First-principles data

[rev-vdW-DF2] one Nb atom filling a single Si vacancy 1.9 Å beneath the Co/Si-terminated (110) facet of CoSi2 (remark: this method missed its lab check on pure metals): energy to replace one silicon atom with niobium using the elemental solids as reservoirs = 0.28 eV, energy of segregation from the corresponding site 3.8 Å deep to this site (negative if favorable) = -0.18 eV
[r²SCAN] sphalerite-structure Al0.75Sc0.25N:(Zn,Hf) with 2.08 at.% Zn and 2.08 at.% Hf relative to all cations, fully relaxed, single Al34Sc12HfZnN48 SQS (remark: not checked against measurements): energy difference from the wurtzite phase, E − E_wurtzite = 105.1 meV per formula unit